Simulation summary

MgTiCuZn [F-43m]; r2SCAN meta-GGA (remark: metallic, and in good metals electrons carry most of the heat); electronic thermal conductivity from the Wiedemann–Franz law at 300 K 40 W/m-K; Pugh's ratio B/G 1.81; vl 5.67 km/s; shear-wave speed cs 3.20 km/s; mean acoustic wave velocity 3.56 km/s; Debye temp. 429 K; minimum lattice contribution to the thermal conductivity 1.1 W/m-K
Sm3Cu4Ge4 [Immm]; r2SCAN meta-GGA (remark: metallic, and in good metals electrons carry most of the heat); electronic thermal conductivity from the Wiedemann–Franz law at 300 K 31 W/m-K; Pugh's ratio B/G 1.52; vl 4.82 km/s; shear-wave speed cs 2.85 km/s; mean acoustic wave velocity 3.16 km/s; Debye temp. 358 K; minimum lattice contribution to the thermal conductivity 0.85 W/m-K
LaPd2Au4 [I4/mmm]; r2SCAN meta-GGA (remark: metallic, and in good metals electrons carry most of the heat); electronic thermal conductivity from the Wiedemann–Franz law at 300 K 51 W/m-K; Pugh's ratio B/G 3.69; vl 3.55 km/s; shear-wave speed cs 1.58 km/s; mean acoustic wave velocity 1.79 km/s; Debye temp. 199 K; minimum lattice contribution to the thermal conductivity 0.52 W/m-K
LaY2Ge4 [Immm]; r2SCAN meta-GGA (remark: metallic, and in good metals electrons carry most of the heat); carrier thermal conductivity LσT at 300 K calculated with PBEsol 18 W/m-K; Pugh's ratio B/G 2.16; vl 4.44 km/s; shear-wave speed cs 2.38 km/s; mean acoustic wave velocity 2.65 km/s; Debye temp. 277 K; minimum lattice contribution to the thermal conductivity 0.63 W/m-K